ZnGeF₆ (zinc fluorogermanate) (P3̄1c, #163) by PET-MAD-S 1.6 (machine-learned potential) → lowest ω_opt(Γ) (< 0 if imaginary) 94.94 cm⁻¹
W₅Ti₄Al (P4/mmm, #123) by SevenNet-0 (machine-learned potential) (remark: doubtful: it relaxed to a cell whose proportions differ from the given one's by over 8%) → lowest ω_opt(Γ) (< 0 if imaginary) 42.25 cm⁻¹
TiMnAgSe₄ (Imma, #74) by MACE-MPA-0 (machine-learned potential) → lowest ω_opt(Γ) (< 0 if imaginary) 34.79 cm⁻¹
Zn₃Mg₂Se₄Te (Imm2, #44) by MACE-MPA-0 (machine-learned potential) → lowest ω_opt(Γ) (< 0 if imaginary) 41.85 cm⁻¹
Ta12FeOs3 (I4/mmm) by MACE-MPA-0 (machine-learned potential) → lowest ω_opt(Γ) (< 0 if imaginary) 102.4 cm⁻¹
Cu₂AuNi₃ (P6/mmm, #191) by PET-OMat-S (machine-learned potential) → lowest ω_opt(Γ) (< 0 if imaginary) -45.57 cm⁻¹
ScYCs₂Te₄ (P3̄m1, #164) by SevenNet-l3i5 (machine-learned potential) → lowest ω_opt(Γ) (< 0 if imaginary) 24.67 cm⁻¹
In₅P₂AsSb₂ (I4̄m2, #119) by DFT-PBEsol → lowest ω_opt(Γ) (< 0 if imaginary) 30.59 cm⁻¹
Mg₂BeSe₂Te (P3m1, #156) by MACE-MPA-0 (machine-learned potential) → lowest ω_opt(Γ) (< 0 if imaginary) 47.16 cm⁻¹
Hg₃Cd₂S₄Se (Imm2, #44) by MACE-MPA-0 (machine-learned potential) → lowest ω_opt(Γ) (< 0 if imaginary) 20.26 cm⁻¹
Ir₂PtSi₂ (P3̄m1, #164) by DFT-r2SCAN → lowest ω_opt(Γ) (< 0 if imaginary) 129.2 cm⁻¹
GaIn₇Se₅S₃ (P3m1, #156) by rVV10 → lowest ω_opt(Γ) (< 0 if imaginary) 11.54 cm⁻¹
CoPtPd2 (Pmm2) by MACE-MPA-0 (machine-learned potential) → lowest ω_opt(Γ) (< 0 if imaginary) 86.05 cm⁻¹
AlMg₃ScO₆ (R3m, #160) by MACE-MPA-0 (machine-learned potential) → lowest ω_opt(Γ) (< 0 if imaginary) 82.78 cm⁻¹
Ga₂MgSrBaSb₄ (Cm, #8) by SevenNet-l3i5 (machine-learned potential) (remark: doubtful: it relaxed to a cell whose proportions differ from the given one's by over 8%) → lowest ω_opt(Γ) (< 0 if imaginary) 36.97 cm⁻¹
Cd₂Sr₃P₄ (C2/m, #12) by DFT-PBEsol → lowest ω_opt(Γ) (< 0 if imaginary) 79.47 cm⁻¹
Mg₇CdS₅Se₃ (P3m1, #156) by SevenNet-0 (machine-learned potential) → lowest ω_opt(Γ) (< 0 if imaginary) 25.31 cm⁻¹
MgBePb4S6 (Cm) by PET-MAD-S 1.6 (machine-learned potential) → lowest ω_opt(Γ) (< 0 if imaginary) 39.66 cm⁻¹
C₁₂Cl₈AuN₅O₃ (C2, #5) by rVV10 → lowest ω_opt(Γ) (< 0 if imaginary) 18.39 cm⁻¹
Al₃In₄As₄Sb₃ (R3m, #160) by PET-OMAD-S (machine-learned potential) → lowest ω_opt(Γ) (< 0 if imaginary) 23.83 cm⁻¹
Ni₂PtMn₅ (I4/mmm, #139) by PET-OMat-S (machine-learned potential) → lowest ω_opt(Γ) (< 0 if imaginary) 113.5 cm⁻¹
Sn₂Zn₂Ca (I4/mmm, #139) by PET-OMat-S (machine-learned potential) → lowest ω_opt(Γ) (< 0 if imaginary) -57.28 cm⁻¹
Cr6InP (Pm-3) by DFT-PBEsol → lowest ω_opt(Γ) (< 0 if imaginary) 147.8 cm⁻¹
Ni₄Co₃Pt₃ (P3m1, #156) by MACE-MPA-0 (machine-learned potential) → lowest ω_opt(Γ) (< 0 if imaginary) 21.98 cm⁻¹
Ba₂In₂O₅ (barium indium oxide) (P2₁/c, #14) by SevenNet-l3i5 (machine-learned potential) → lowest ω_opt(Γ) (< 0 if imaginary) -105.1 cm⁻¹
Cr₂U (Fd3̄m, #227) by DFT-HSE06 → lowest ω_opt(Γ) (< 0 if imaginary) 33.33 cm⁻¹
BeCd5Te6 (P3m1) by PET-OMat-S (machine-learned potential) → lowest ω_opt(Γ) (< 0 if imaginary) 19.37 cm⁻¹
Ga₂Co₃Ni₃ (Pmmm, #47) by DFT-PBEsol → lowest ω_opt(Γ) (< 0 if imaginary) 120.1 cm⁻¹
CuCoBa₂N (P4/mmm, #123) by MACE-MPA-0 (machine-learned potential) → lowest ω_opt(Γ) (< 0 if imaginary) 42.53 cm⁻¹
Ni₄Sc₈InLi₃ (I4/mmm, #139) by PET-OMat-S (machine-learned potential) → lowest ω_opt(Γ) (< 0 if imaginary) 58.22 cm⁻¹
Cd₃Ni₉CN₂ (P3̄m1, #164) by SevenNet-0 (machine-learned potential) → lowest ω_opt(Γ) (< 0 if imaginary) 58.44 cm⁻¹
AlCrF₆ (R3̄, #148) by MACE-MPA-0 (machine-learned potential) → lowest ω_opt(Γ) (< 0 if imaginary) 87.56 cm⁻¹